Formula & Symmetry & System & Functional & Remark & Result \\
\hline
surface reaction CH$_{3}$CH$_{2}$OH(ads) → CH$_{3}$CHOH(ads) + H(ads) on Rh(111) precovered with 1.9 ethylcyclopentadienyl groups per nm² & - & 1.57 nm² cell & r2SCAN+rVV10//rev-vdW-DF2 & the same calculation in rev-vdW-DF2 missed its lab check on clean surfaces' barriers; the slab's lower magnetic state isn't used & reaction barrier measured from the adsorbed reactant 0.65 eV; activation barrier for the back reaction starting from separately adsorbed products 0.84 eV \\
GaAs & No. 216 & Be_i at the 30° Ga-core Shockley partial, Burgers vector 1/6⟨112⟩, line along ⟨110⟩, glide plane (111), core structure: glide set, with its core atoms paired along the line, one defect per 16.0 Å of line & r2SCAN & this method missed its lab check in Si; the core shifts or is rebuilt, so it depends on the defects' spacing & dislocation binding energy of the defect with charge 0, positive if attractive 1.34 eV \\
extra oxygen atom in an interstitial position near the SiO$_{2}$/SiC(11$\bar{2}$0) boundary (4H polytype) & - & 3.5 Å into the amorphous SiO2 from interface 1, bonded to 1 O + 1 Si at charge +1, bonded to 2 Si at charge -2 & HISS & one site in one model; a metastable level in HSE06; the defect moves or rebonds away from this site; not converged with the cell's size; its depth differs with its charge; the same calculation in HSE06 missed its lab check & trap energy E$_{T}$ − E$_{V}$ for the -1/-2 transition, with E$_{V}$ of 4H-SiC 0.92 eV \\
RuSi & No. 221 & $\mathrm{Pt_{Si}}$ center, rich limits set by the pure elements or spontaneous vacancies, ignoring other compounds & optB86b-vdW on r2SCAN geometries & not checked against measurements & Pt impurity formation energy in the Ru-rich limit, referenced to bulk Pt 1.59 eV; Pt impurity formation energy in the Si-rich limit, referenced to bulk Pt 2.19 eV \\
amorphous In-Ga-Zn-O (In:Ga:Zn = 2:3:1) & - & O atom (bonded to 1 In, 1 Ga and 2 Zn; 2.70 Å from the defect) at an O vacancy (charge +2; the missing O was bonded to 2 In, 1 Ga and 1 Zn; nearest metals In at 2.0 Å, Zn at 2.0 Å, In at 2.4 Å, Ga at 2.6 Å and Ga at 3.6 Å) & r2SCAN & such values missed their lab check; a learned potential made the glass & NQCC C_Q for ¹⁷O 4.19 MHz; quadrupolar asymmetry 0.88 \\
hydroxylated ($\bar{1}$11)-oriented monoclinic HfO$_{2}$ surface with 2.3 × 10¹⁴ terminal and 2.3 × 10¹⁴ bridging OH per cm² & - & band of the Hf-O stretch of O bonded to two Hf and Ru (mixed with the antisymmetric Hf-O stretch of O bonded to three Hf and Ru; Ru-O stretch of O bonded to two Hf and Ru; the higher in wavenumber of 2 such; one mode per cell) at the reacting site after the step O-H* + RuCp2 → O-Ru(C5H5)* + CpH, 1.3 nm² cell & r2SCAN+rVV10 & such values missed their lab check in r2SCAN+rVV10; the product may have lower forms; less sure, as it couples to atoms that were held & band position (harmonic approximation) 578 cm⁻¹; harmonic frequency of the deuterated isotopologue (D replacing H) 578 cm⁻¹ \\
monoclinic ZrO2 & P21/c & C on O's site next to Hf on Zr's site, charge -1, spin 1/2, on the O site with 4 Zr at a mean 2.21 Å, about C1 symmetry, nucleus: O with 1 Hf at 2.15 Å and 3 Zr at 2.19 to 2.26 Å, 2.69 Å from the atom with the most spin & r2SCAN on HSE06 geometries & this charge is never the stable one; in a test radical the isotropic part was over 25% off the all-electron value & ¹⁷O Fermi contact term -11.1 MHz; anisotropic part b of the ¹⁷O hyperfine interaction (A∥ = a$_{iso}$ + 2b) -5.34 MHz \\
amorphous In-Zn oxide (In:Zn = 5:1) & - & Zn atom (bonded to 5 O at 1.99 to 2.39 Å), defect-free, quenched sample 4 & r2SCAN with semicore states & such values missed their lab check; a learned potential made the glass; the sign means little, as η is near 1 & ⁶⁷Zn quadrupole coupling constant (C_Q) 17.2 MHz \\